At the DFT-HSE06 level, substitutional chlorine on the bromine site in Br₄I₂Rb₂Te in I4/m (1/20 substitution) shows an a-axis length of 7.946 Å, a mean separation between the doped site and its nearest neighbour (NN) of 2.550 Å and a relative variation of the volume per atom of -0.259 %.

According to DFT-r2SCAN, Si substituting for As in CuGeAsTe in R3m (1 in 7) has an a-axis length of 4.081 Å, a c-axis length of 20.20 Å, a ⟨dNN⟩ (dopant site, 4-fold coordination) of 2.429 Å and a relative variation of the volume per atom of -1.104 %.

At the DFT-HSE06 level, Ca₆FNSn₂ in Fm3̄m shows an a-axis length of 9.822 Å, a ρ_calc of 3.581 g/cm³, an avg. NN distance rNN of 2.603 Å and a mean Sn–neighbor distance (12 nearest neighbors) of 3.474 Å.

According to DFT-r2SCAN, BaF₆MnZn in P312 has an a-axis length of 5.486 Å and a c-axis length of 5.530 Å.

At the DFT-r2SCAN level, substitutional oxygen on the boron site in hP16-tungsten triboride in P6₃/mmc (1/36 substitution) shows an a-axis length of 5.222 Å, a c-axis length of 6.273 Å and a relative variation of the volume per atom of 0.816 %.

At the DFT-r2SCAN level, CuGePSe in R3m shows an a-axis length of 3.846 Å and a c-axis length of 19.05 Å.

According to DFT-r2SCAN, AlNb₃V₈ in P3m1 has an a-axis length of 5.014 Å and a c-axis length of 8.183 Å.

According to DFT-PBEsol, Co₃Fe₄Pd in I4₁/amd has an a-axis length of 5.748 Å, a c-axis length of 11.25 Å, a ρ_calc of 9.054 g/cm³, an avg. NN distance rNN of 2.435 Å and a separation of the closest pair of atoms of 2.408 Å.

According to DFT-PBEsol, Pt substituting for Pd in NdPdSb2 in P4/nmm (25% Pt) (remark: doubtful: the k-mesh, or the interpolation on it, may be too coarse) has an a-axis length of 4.409 Å, a c-axis length of 9.690 Å and a relative variation of the volume per atom of -0.067 %.

According to r²SCAN+D3(BJ), Mo₃S₅Se₃Ti in Cm has an a-axis length of 25.41 Å, a b-axis lattice constant of 3.248 Å and a c-axis length of 5.667 Å.

At the DFT-r2SCAN level, B substituting for C (next to 4 Nb) in ZrNb2Si2C5 in P3m1 (1 in 20) shows an a-axis length of 3.293 Å, a c-axis length of 13.97 Å, a ⟨dNN⟩ (dopant site, 4-fold coordination) of 2.133 Å and a relative variation of the volume per atom of 0.503 %.

At the DFT-r2SCAN level, substitutional nitrogen on the oxygen site in Hf₆O in C2/m (1/4 substitution) shows an a-axis length of 5.557 Å, a b-axis lattice constant of 9.625 Å, a c-axis length of 5.104 Å, a ⟨dNN⟩ (dopant site, 6-fold coordination) of 2.240 Å and a relative variation of the volume per atom of 0.220 %.